First-principles data

r2SCAN+rVV10 gives rock salt ZnO with Na on 8.33% of the cation sites and In on 8.33% of the cation sites (stress-free, one quasi-random Zn40Na4In4O48 cell) (remark: this method missed its lab check) an energy relative to the wurtzite phase of 42.1 meV per formula unit.

DFT-PBEsol predicts that Mg/Sn co-doped rocksalt AlN with 25% Mg and 25% Sn on the cation sites (fully relaxed Al24Mg12Sn12N48 supercell, one special quasi-random structure) (remark: the same calculation in r2SCAN+rVV10 missed its lab check) has an energy relative to the wurtzite phase of 185.0 meV per formula unit.

HSE06 on r2SCAN+rVV10 geometries gives rock salt AlN with Ga on 8.33% of the cation sites and La on 8.33% of the cation sites (stress-free, one quasi-random Al40Ga4La4N48 cell) (remark: the same calculation in r2SCAN+rVV10 missed its lab check) an energy relative to the wurtzite phase of 502.8 meV per formula unit.

r2SCAN+rVV10 predicts that rock salt Zn0.67Mg0.33O with Zr on 2.08% of the cation sites and compensating vacancies on 2.08% of the cation sites (stress-free, one quasi-random Zn30Mg16ZrO48 cell) (remark: this method missed its lab check) has an energy relative to the wurtzite phase of -17.4 meV per formula unit.

DFT-r2SCAN gives zinc blende GaN with Mg on 12.5% of the cation sites and Ge on 12.5% of the cation sites (stress-free, one quasi-random Ga36Mg6Ge6N48 cell) (remark: not checked against measurements) an energy relative to the wurtzite phase of -10.0 meV per formula unit.

HSE06 on r2SCAN+rVV10 geometries predicts that P-substituted zinc blende Al0.67Sc0.33N (2.08% of anion sites) (fully relaxed Al32Sc16PN47 supercell, one special quasi-random structure) (remark: not checked against measurements) has an energy relative to the wurtzite phase of 107.5 meV per formula unit.

DFT-r2SCAN predicts that B3-type ZnO with Co at 4.17% cation-site occupancy (fully relaxed Zn46Co2O48 supercell, one special quasi-random structure) (remark: not checked against measurements; a structure has almost no gap, so the k-mesh may be too coarse) has an energy relative to the wurtzite phase of 17.4 meV per formula unit.

r2SCAN+rVV10 gives As-substituted zinc blende Al0.75Sc0.25N (8.33% of anion sites) (fully relaxed Al36Sc12N44As4 supercell, one special quasi-random structure) (remark: not checked against measurements) an energy relative to the wurtzite phase of 112.0 meV per formula unit.

DFT-PBEsol gives NaCl-type ZnS with Ca substituting 33.3% of the cations (fully relaxed Zn32Ca16S48 supercell, one special quasi-random structure) (remark: the same calculation in r2SCAN+rVV10 missed its lab check) an energy relative to the wurtzite phase of 145.1 meV per formula unit.

HSE06 on r2SCAN+rVV10 geometries predicts that Na/Y co-substituted ZnO in the layered hexagonal phase, kept flat, with cation-site fractions of 16.7% and 16.7%, respectively (fully relaxed Zn32Na8Y8O48 supercell, one special quasi-random structure) (remark: not checked against measurements) has an energy relative to the wurtzite phase of 51.2 meV per formula unit.

DFT-PBEsol predicts that Be/Ge co-doped zinc-blende AlN (25% Be and 25% Ge, as fractions of cation sites) (fully relaxed Al24Be12Ge12N48 supercell, one special quasi-random structure) (remark: not checked against measurements) has an energy relative to the wurtzite phase of 14.8 meV per formula unit.

DFT-r2SCAN predicts that layered hexagonal (held flat) Zn0.67Mg0.33O with S on 2.08% of the anion sites (fully relaxed Zn32Mg16O47S supercell, one special quasi-random structure) (remark: not checked against measurements) has an energy relative to the wurtzite phase of 69.8 meV per formula unit.

HSE06 on r2SCAN+rVV10 geometries predicts that layered hexagonal (held flat) AlN with Be on 16.7% of the cation sites and Ti on 16.7% of the cation sites (stress-free, one quasi-random Al32Be8Ti8N48 cell) (remark: not checked against measurements) has an energy relative to the wurtzite phase of 137.0 meV per formula unit.

DFT (LDA) predicts that Zn/Hf co-doped zinc-blende Al0.75Sc0.25N (2.08% Zn and 2.08% Hf, as fractions of cation sites) (fully relaxed Al34Sc12HfZnN48 supercell, one special quasi-random structure) (remark: not checked against measurements) has an energy relative to the wurtzite phase of 101.5 meV per formula unit.

HSE06 on r2SCAN+rVV10 geometries predicts that layered hexagonal Zn0.67Mg0.33O, held flat, with Si substituted on 2.08% of cation sites and 2.08% of cation sites left vacant for charge compensation (fully relaxed Zn30Mg16SiO48 supercell, one special quasi-random structure) (remark: not checked against measurements) has an energy relative to the wurtzite phase of 55.8 meV per formula unit.

DFT-r2SCAN gives layered hexagonal (held flat) AlN with Nd on 4.17% of the cation sites (stress-free, one quasi-random Al46Nd2N48 cell) (remark: not checked against measurements) an energy relative to the wurtzite phase of 262.1 meV per formula unit.

HSE06 on r2SCAN+rVV10 geometries predicts that zinc blende AlN with Be on 16.7% of the cation sites and Ge on 16.7% of the cation sites (stress-free, one quasi-random Al32Be8Ge8N48 cell) (remark: not checked against measurements) has an energy relative to the wurtzite phase of 12.8 meV per formula unit.

DFT-r2SCAN predicts that zinc blende AlN with Be on 4.17% of the cation sites and Ge on 4.17% of the cation sites (stress-free, one quasi-random Al44Be2Ge2N48 cell) (remark: not checked against measurements) has an energy relative to the wurtzite phase of 52.5 meV per formula unit.

HSE06 on r2SCAN+rVV10 geometries predicts that Zn/W co-substituted AlN in the layered hexagonal phase, kept flat, with cation-site fractions of 12.5% and 4.17%, respectively (fully relaxed Al40Zn6W2N48 supercell, one special quasi-random structure) (remark: not checked against measurements) has an energy relative to the wurtzite phase of 188.0 meV per formula unit.

DFT-r2SCAN gives rock salt GaN with Li on 2.08% of the cation sites and Hf on 4.17% of the cation sites (stress-free, one quasi-random Ga45Hf2LiN48 cell) (remark: the same calculation in r2SCAN+rVV10 missed its lab check) an energy relative to the wurtzite phase of 826.5 meV per formula unit.

HSE06 on r2SCAN+rVV10 geometries gives B3 (zinc blende) AlN substitutionally doped with 2.08 cation% Hf and 2.08 anion% C (fully relaxed Al47HfCN47 supercell, one special quasi-random structure) (remark: not checked against measurements) an energy relative to the wurtzite phase of 60.9 meV per formula unit.

DFT-PBEsol predicts that Mg/W co-doped zinc-blende AlN (37.5% Mg and 12.5% W, as fractions of cation sites) (fully relaxed Al24Mg18W6N48 supercell, one special quasi-random structure) (remark: not checked against measurements) has an energy relative to the wurtzite phase of 3.0 meV per formula unit.

DFT (LDA) predicts that zinc blende AlN with Sr on 4.17% of the cation sites and Ge on 4.17% of the cation sites (stress-free, one quasi-random Al44Sr2Ge2N48 cell) (remark: not checked against measurements) has an energy relative to the wurtzite phase of 61.0 meV per formula unit.

DFT (LDA) predicts that B1-phase ZnO with Zr occupying 2.08% of the cation sites and 2.08% of the cation sites vacant for charge compensation (fully relaxed Zn46ZrO48 supercell, one special quasi-random structure) (remark: the same calculation in r2SCAN+rVV10 missed its lab check) has an energy relative to the wurtzite phase of 171.7 meV per formula unit.